First-principles data

crystal & symmetry & method & mean distance from In to its 7 nearest neighbours [Å] & mean distance from Tl to its 7 nearest neighbours [Å] \\
\hline
Ba2Au6Tl3In3 & Pm & r2SCAN & 3.004 & 3.050 \\